Computed values

BaSr3O3 (R3m) by evGW@r²SCAN → calculated band gap E<sub>g</sub> 1.08 eV
AsOF (P2<sub>1</sub>, monoclinic) by HSE12 → calculated band gap E<sub>g</sub> 5.43 eV
VGe<sub>2</sub> (Fddd, orthorhombic) by r²SCAN-L → calculated band gap E<sub>g</sub> 0.00 eV
D022 NbNi<sub>3</sub>, +0.75% (001) biaxial strain by vdW-DF-cx → calculated band gap E<sub>g</sub> 0.00 eV
Pt<sub>5</sub>Ni<sub>3</sub> (P4/mmm, tetragonal), AFM stacking of FM (110) layers by DFT (PBEsol) → calculated band gap E<sub>g</sub> 0.00 eV
AmOBr, sheet by hybrid DFT (HSE06) (remark: doubtful) → calculated band gap E<sub>g</sub> 2.31 eV
Y<sub>3</sub>C (R-3m, rhombohedral) by optB88-vdW → calculated band gap E<sub>g</sub> 0.00 eV
beta1-Cu<sub>3</sub>Al by hybrid DFT (HSE06) → calculated band gap E<sub>g</sub> 0.00 eV
HfSn<sub>3</sub>S<sub>6</sub>Se<sub>2</sub> (C2, monoclinic), cell parameters taken from TiSn<sub>3</sub>S<sub>6</sub>Se<sub>2</sub> by DFT (PBEsol) (remark: doubtful: the gap is so narrow that the bands may be crossed or inverted) → calculated band gap E<sub>g</sub> 0.09 eV
Hf<sub>2</sub>CN (C2/m, monoclinic), under 1.5 GPa by DFT (PBEsol) → calculated band gap E<sub>g</sub> 0.00 eV
Nb<sub>2</sub>MoO<sub>8</sub> (Cmm2, orthorhombic) by GW (G₀W₀@r²SCAN) → calculated band gap E<sub>g</sub> 2.69 eV
SrCr2O5 (P21/m) by HSEsol → calculated band gap E<sub>g</sub> 2.25 eV